When SiCl₂F* dissociation to SiCl₂* + F* on the CoSi₂(110) surface exposing both Co and Si is calculated with r²SCAN+rVV10//rev-vdW-DF2 (remark: not checked against measurements), the reaction energy with each species adsorbed separately is 0.29 eV.

We ran ωB97M-V/SMD//B3LYP-D4 on the second intermediate in the aqueous cleavage of the Si-N bond of Si(NH2)2(OH)-N(SiH3)2 (a cluster model of silicon nitride) by HO2⁻ (keeping its O-O bond) (3 further explicit waters, etchant at 1 mol/L, associative path; at this point: adduct) and found that its Wiberg bond order between the central Si and the leaving N is 0.35, its partial charge on the central Si from IAO population analysis is 1.73 e and its IAO partial charge of the leaving nitrogen atom is -1.15 e.

We ran HISS on a calcium monovacancy (VCa) in calcium fluoride CaF₂ (space group #225) (net spin 1 μB at charge +1 and 0 μB at charge 0) (remark: this method missed its lab check) and found that its charge-state transition level (1+/0) referenced to the VBM is 1.66 eV and its charge-state transition level (1+/0) under the CBM is 8.94 eV.

When the reaction Ru(CH2CHCHCH2)(PhEt)* → Ru(CH2CHCHCH)(PhEt)* + H* on Ru(10-15) precovered with 5.9 CO per nm² (1.69 nm² cell, PhEt: ethylbenzene) is calculated with rev-vdW-DF2, the d(C–H) at the transition state for the bond being cleaved is 1.52 Å, the magnitude of the imaginary vibrational wavenumber at the saddle point, slab kept rigid is 802 cm-1, the net atomic Bader charges summed over the adsorbate in the transition state is -0.31 e and the zero-point energy correction to the forward activation energy is -0.12 eV.

When CH₃CH(CH₃)OH* → CH₃C(CH₃)OH* + H* on acac-precovered Mo(110) (2.3 acac/nm²) (1.75 nm² cell, acac: acetylacetonate) is calculated with harmonic transition-state theory on RPBE//rev-vdW-DF2 (remark: the layer has a lower arrangement that the search missed; the barrier may be too high, as the path starts above the reactants' lowest state; may be too fast, as any rise to the separated fragments isn't counted), the log10 of the reactive sticking probability at 300 °C, assuming no blocking by the layer is -22.5.

When a surface O atom (bonded to 3 In; accepting an H bond from N; 0.4 Å below the adsorbate-free surface's top heavy atom) beside reacted Hf(NEtMe)4 (turned into C12H33HfN4 (with H from the slab, on O)) on hydroxylated bixbyite In2O3(111), with 3.4 bridging OH per nm² (coverage 0.56 per nm²) is calculated with r²SCAN ΔSCF on r²SCAN+rVV10 geometries (remark: its lab check passed, but had no case like this; other products may be lower), the binding energy Eb of the oxygen 1s level with respect to the vacuum level of the surface without adsorbates (calibrated to one measured line) is 533.46 eV, the ΔEB(O 1s) relative to the substrate line is -0.41 eV, the initial-state contribution to the O 1s core-level shift relative to the substrate peak is -0.35 eV and the O 1s final-state shift vs. the substrate line is -0.06 eV.

When an oxygen vacancy near the a-Al₂O₃/β-Ga₂O₃(2̄01) interface (3.3 Å into the β-Ga2O3 from interface 1, at a site bonded to 3 Ga) is calculated with TASK (remark: one site in one model; the same calculation in HSE06 missed its lab check), the effective electron correlation energy, U_eff, of the defect in charge state +1 is -0.34 eV.

We ran CCSD(T)//ωB97X-D3(BJ) on the gas-phase dissociative electron attachment e⁻ + RhH(chd) → Rh(chd)⁻ + H (chd: 1,3-cyclohexadiene) (remark: not checked against measurements; some of this molecule's thresholds have a large triples correction) and found that its thermodynamic energy threshold E_thr at 0 K is 2.53 eV.